[r2SCAN] HfGa3 on SiGe(001): interface energy = 1.04 J/m²
[r2SCAN] HfSi2 on Si(001), with segregated Ge: interface energy = 1.07 J/m²